Calculated properties

Formula  Symmetry  Case  Functional  Result
Sr3Bi2Se6  R-3m, no. 166  uniaxial strain ∥ [1-100]: -0.5%  r²SCAN+D3(BJ)-ATM  strain energy 0.144 meV atom⁻¹; uniaxial stress (tension positive) -0.309 GPa
InGeSbTe3  P3m1, no. 156  -  SevenNet-0 (machine-learned potential)  C44 25.14 GPa; Poisson's ratio (Voigt–Reuss–Hill average) 0.280; longitudinal sound velocity vl (polycrystalline) 2.953 km/s; S-wave velocity of the polycrystalline material 1.633 km/s; ΘD (elastic) 171.3 K